DFT results

With DD-PBE0 on HSE06 geometries, we obtain for the Ba_Hf–Ta_Hf complex in monoclinic hafnium oxide (space group P2_1/c) (charge -2, spin 1/2, about C1 symmetry, nucleus: O with 3 Hf at 2.02 to 2.40 Å, 1 O at 2.32 Å and 1 Ta at 2.35 Å, 2.35 Å from the atom with the most spin) an isotropic ¹⁷O hyperfine coupling a of -0.41 MHz, an axial ¹⁷O hyperfine coupling b (A∥ = a + 2b) of -2.98 MHz, a quadrupole coupling eQVzz/h of ¹⁷O of 1.76 MHz and a net spin on the atom (in its Voronoi cell) of 0.033 electrons. With DFT-HSE06, we obtain for the Si_Al–O_i complex in sapphire (alumina) (charge 0, spin 1/2, about C1 symmetry, nucleus: O with 3 Al at 1.83 to 1.94 Å and 1 O at 1.89 Å, 1.89 Å from the atom with the most spin) (remark: this charge is never the stable one) an isotropic ¹⁷O hyperfine coupling a of -64.3 MHz, an axial ¹⁷O hyperfine coupling b (A∥ = a + 2b) of -80.7 MHz, a quadrupole coupling eQVzz/h of ¹⁷O of -4.87 MHz, a field-gradient asymmetry η of 0.71, a net spin on the atom (in its Voronoi cell) of 0.453 electrons and a net s spin on the atom (in its PAW sphere) of 0.011 electrons. With PBEsol on HSE06 geometries, we obtain for Tc_Zr in m-zirconia (charge +2, spin 1/2, about C1 symmetry, nucleus: O with 1 Tc at 1.97 Å and 3 Zr at 2.23 to 2.38 Å, 1.97 Å from the atom with the most spin) an isotropic ¹⁷O hyperfine coupling a of -0.15 MHz, an axial ¹⁷O hyperfine coupling b (A∥ = a + 2b) of -5.97 MHz, a quadrupole coupling eQVzz/h of ¹⁷O of -4.21 MHz and a net spin on the atom (in its Voronoi cell) of 0.031 electrons. With PBEsol on HSE06 geometries, we obtain for the Sc_Hf–Ta_Hf complex in HfZrO4 (HZO) (space group Pc) (polar orthorhombic phase, Hf and Zr in alternate (001) planes, charge -1, spin 1/2, about C1 symmetry, nucleus: O with 1 Ta at 2.05 Å, 2 Zr at 2.10 to 2.20 Å and 1 Sc at 2.39 Å, 2.05 Å from the atom with the most spin) an isotropic ¹⁷O hyperfine coupling a of 2.25 MHz, an axial ¹⁷O hyperfine coupling b (A∥ = a + 2b) of -1.99 MHz, a quadrupole coupling eQVzz/h of ¹⁷O of -1.28 MHz and a net spin on the atom (in its Voronoi cell) of 0.021 electrons. With PBEsol on HSE06 geometries, we obtain for F on O's site next to a vacancy of O in rutile GeO2 (space group P42/mnm) (charge 0, spin 1/2, about C2v symmetry, nucleus: O with 3 Ge at 1.88 to 1.89 Å, 4.37 Å from the atom with the most spin, mean of 4 alike) an isotropic ¹⁷O hyperfine coupling a of -9.72 MHz, an axial ¹⁷O hyperfine coupling b (A∥ = a + 2b) of -0.93 MHz, a quadrupole coupling eQVzz/h of ¹⁷O of 7.62 MHz and a net spin on the atom (in its Voronoi cell) of 0.006 electrons.